First-principles data

C12H34B12N4 (P-1); r2SCAN+rVV10; m*h (5° off [11−1]) 5.7 mₑ; m*h (19° off [1−11]) 19 mₑ; m*h (12° off [011]) 28 mₑ
cobalt metagermanate (R-3); r2SCAN+U; hole effective mass in the ab plane 32 mₑ; m*h,∥c 23 mₑ